First-principles data

| crystal | space group | case | functional | remark | result |
|---|---|---|---|---|---|
| V7Mn6Fe2 | I4/mmm | (114) surface | r2SCAN | - | work function 4.14 eV |
| Sr16Ge3As2Te7 | P1 | - | r2SCAN+rVV10 | - | formation energy -1.45 eV per atom |
| K2HfZr3N6 (potassium hafnium zirconium nitride) | Amm2 | - | HSE06 | - | computed least direct gap 2.24 eV; computed band gap with spin-orbit coupling 2.19 eV |
| Ba3Mo2O9 (barium molybdenum oxide) | R-3c | (01-12) surface | r2SCAN | - | surface energy 0.43 J/m² |
| Ga3AlO6 (gallium aluminum oxide) | Cm | - | HSE06 | - | formation energy -2.25 eV per atom |
| BaSrCa4Ru8Si8 | P4mm | - | r2SCAN | - | shear modulus 36 GPa; Young's modulus 86 GPa |
| LiMgCd2BeInS6 | P2/m | - | HSE06 | - | computed band gap 2.86 eV |
| Sc3Zr3Ni2H | Cm | - | r2SCAN | the magnetic order is undecided | net magnetic moment 0.08 μB per atom |
| Zr4Si5Se | Cmcm | - | r2SCAN | - | net magnetic moment 0.00 μB per atom |
| LaWN3 | R3c | (11-20) surface | r2SCAN | - | ionization potential 5.41 eV |
| stannite CuZn2GaS4 | - | - | r2SCAN | - | net magnetic moment 0.00 μB per atom |
| Mg3VO4 | P2/c | neutral V vacancy, V-rich | r2SCAN+U | - | formation energy 1.19 eV |
| Cu15TaNb4S20 | P-4 | (120) surface | r2SCAN | may be polar | surface energy 0.55 J/m² |
| orthorhombic epsilon-gallium oxide(010) | - | - | r2SCAN | - | surface energy 1.43 J/m² |
| La5Sn4 | Pnma | - | r2SCAN | - | density 6.40 g/cm³; energy above competing phases -1 meV/atom; cohesive energy 4.56 eV/atom; states at Fermi level 0.32 per eV per atom |
| wurtzite boron phosphide(21-30) | P63mc | - | r2SCAN | - | surface energy 1.73 J/m² |
| W3MoC4 | P-6m2 | - | r2SCAN | - | bulk modulus 394 GPa |
| K2Hf9N12 (potassium hafnium nitride) | C2/m | - | r2SCAN | - | formation energy -1.72 eV per atom |
| half-Heusler TiPtSn | F-43m | - | r2SCAN | - | density 10.14 g/cm³; energy above competing phases -259 meV/atom; cohesive energy 5.48 eV/atom |
| half-Heusler ZrRuSb(110) | - | - | r2SCAN | - | work function 3.91 eV |
| CuIn4SbF20(001) | P-1 | against: GaN | HSE06, as a correction to r2SCAN+rVV10 | - | ionisation energy by HSE06 12.45 eV; electron affinity by HSE06 9.70 eV |
| RbLi4AsI2 | P4/mmm | - | evGW0 from r2SCAN | - | least direct gap by evGW0 3.78 eV |
| GdBi5Ge6Te15 | P31m | - | r2SCAN+rVV10 | - | volume 31.2 Å³ per atom |
| Zn8In8Sb8HTe8 | Cm | - | r2SCAN+rVV10 | - | density 5.69 g/cm³; cohesive energy 2.68 eV/atom; states at Fermi level 0.197 per eV per atom |